Li2Ba2Mn6P4OSe2 [I4/mmm, no. 139] / r²SCAN / formation energy: -1.18 eV atom⁻¹
Fe2Pd6B [Fm-3m, no. 225] / r²SCAN / V/N: 14.0 Å³ per atom